Computed values

- gas-phase RhH2Cl···BH3 adduct formed prior to ligand exchange to RhH3 and BH2Cl, spin singlet: ωB97X-D3(BJ) length of the Rh–Cl bond that is cleaved in the reaction 2.23 Å, Rh–Cl Mayer BO (bond cleaved in the reaction) 0.95, length of the B–H bond that is cleaved in the reaction 1.39 Å, B–H Mayer BO (bond cleaved in the reaction) 0.51, separation of the rhodium and hydrogen atoms between which the reaction forms a bond 1.67 Å, Rh-H MBO (bond formed on reaction) 0.44
- gas-phase ligand exchange Rh(Me-amd)(CO)2 + SiH2Cl2 → RhCl(CO)2 + SiH2ClN(C(CH3)(NCH3))(CH3), Me-amd: N,N'-dimethylacetamidinate: ωB97X-D3(BJ) Rh-Cl distance (new bond, first product) 2.24 Å, Mayer's bond order for the new rhodium-chlorine bond in the first-listed product 0.84, q_Hirshfeld(Rh) in product 1 0.27 e, d(Si–N) of the new bond in the second product 1.79 Å, Si–N Mayer bond order in the second product (new bond) 1.37, q_Hirshfeld(Si) in product 2 0.33 e
- gas-phase ligand-exchange intermediate (reactants RhCl3 + GeH4, products RhHCl2 + GeH3Cl), spin singlet, Rh-Cl retained and Rh-H formed, other reacting bonds absent: ωB97X-D3(BJ) length of the Rh–Cl bond that is cleaved in the reaction 2.27 Å, Rh–Cl Mayer BO (bond cleaved in the reaction) 0.84, length of the Ge–H bond that is cleaved in the reaction 2.13 Å, Ge–H Mayer BO (bond cleaved in the reaction) 0.09, separation of the rhodium and hydrogen atoms between which the reaction forms a bond 1.50 Å, Rh-H MBO (bond formed on reaction) 0.80
- complex between the products RhClI2 and HCl of the gas-phase RhCl2I + HI protolysis, total spin 1: ωB97X-D3(BJ) length of the Rh–Cl bond that is cleaved in the reaction 2.47 Å, Rh–Cl Mayer BO (bond cleaved in the reaction) 0.41, length of the H–I bond that is cleaved in the reaction 4.55 Å, H–I Mayer BO (bond cleaved in the reaction) 0.00, separation of the rhodium and iodine atoms between which the reaction forms a bond 2.51 Å, Rh-I MBO (bond formed on reaction) 1.13
- protonolysis reaction RhCl(CO)2(g) + PH3(g) → Rh(PH2)(CO)2(g) + HCl(g): ωB97X-D3(BJ) bond length r(Rh–Cl) (reactant 1, reacting bond) 2.24 Å, BO_Mayer(Rh–Cl) of the reacting bond in reactant 1 0.84, q_Hirshfeld(Rh) in the first reactant 0.27 e, separation between the H and P atoms of the second reactant's reacting bond 1.42 Å, H-P Mayer BO (reacting bond, reactant 2) 0.98